First-principles data

amorphous InGaZnO4 of low density (5.24 g/cm³), O atom (bonded to 1 In and 2 Ga; 3.05 Å from the defect) at an O vacancy holding one H (charge +1; as H on metal; the missing O was bonded to 2 Ga and 1 Zn; nearest metals Ga at 1.7 Å, Zn at 1.8 Å, Ga at 2.8 Å, Zn at 3.4 Å and Ga at 3.7 Å); r²SCAN (remark: not checked against measurements; a learned potential made the glass; the structure isn't a minimum in HSE06; includes a lasting rearrangement of the glass; without the cell's charged background, about 0.2 eV higher per unit of positive charge; with the core hole its sign may differ); initial-state O 1s core-level shift (CLS) from the mean O binding energy in the defect-free film: 0.24 eV; ΔEB(O 1s, initial state) with respect to the same site in the defect-free cell: 0.07 eV
amorphous Al2O3 with 7.2 OH per nm², reaction Mo(CO)6 → Mo(CO)5* + CO at a full inhibitor layer of trichloro(propyl)silane (bound by Si(nPr)Cl3 + H* → SiC3H7Cl2* + HCl; 2.7 per nm²), less one molecule per cell,, 1.11 nm² cell; HSE06-D3(BJ)//r2SCAN+rVV10 (remark: not checked against measurements; one patch of a glass that a learned potential made; the slab has a lower form); adsorbed-product state energy with respect to the isolated reactants: -0.01 eV
amorphous SiO2 with 4.1 OH per nm², reaction Ru(chd)(CO)3 → Ru(chd)(CO)2* + CO (Ru(chd)(CO)3 = tricarbonyl(1,3-cyclohexadiene)ruthenium) at a full inhibitor layer of trimethoxy(propyl)silane (bound by Si(nPr)(OMe)3 + H* → SiC5H13O2* + CH4O; 2.8 per nm²), 1.45 nm² cell, gas at 10 Pa; transition-state theory on optB88-vdW//r2SCAN+rVV10 (remark: not checked against measurements; from a constrained structure, not a true saddle; one patch of a glass that a learned potential made; the final products' energy is unknown; the slab has a lower form; with estimated vibrations); log10(r_net / s⁻¹) per site at 150 °C, competing reactions neglected: -41.9; log10(r_net / s⁻¹) per site at 250 °C, competing reactions neglected: -33.9; log10(r_net / s⁻¹) per site at 350 °C, competing reactions neglected: -28.5
a-HfO2 with a surface OH coverage of 6.7 per nm², tetrakis(dimethylamido)hafnium adsorbed on a full inhibitor layer of methanesulfonic acid (bound by MeSO3H + OH* → CH3SO3* + H2O; 4.2 per nm²), less one molecule per cell,, 1.19 nm² cell; r2SCAN+rVV10 (remark: one patch of a glass that a learned potential made; the reference layer relaxed to a lower form); nearest-neighbour distance from the molecule's N to inhibitor H: 2.32 Å; height of the precursor Hf atom above the topmost heavy atom of the undisturbed layer: 1.6 Å; net QTAIM (Bader) charge of the adsorbed species: 0.04 e